First-principles data

| Crystal | Space group | Method | Result |
|---|---|---|---|
| NaCuF3 (sodium copper trifluoride) | Pnma | r2SCAN meta-GGA | calculated band gap 1.26 eV |
| SrCaBr4 | P2/m | optB86b-vdW | net magnetic moment 0.00 μB/atom |